Simulation summary

GGA-PBEsol gives SrAg5Ga in I-4m2 a ΔEf of -0.2 eV atom⁻¹.

HSE predicts that ordered Mg0.5Cd0.5Y in P4mm (remark: doubtful: it includes the strain energy of another functional's geometry) has a ΔEf of -0.2 eV atom⁻¹.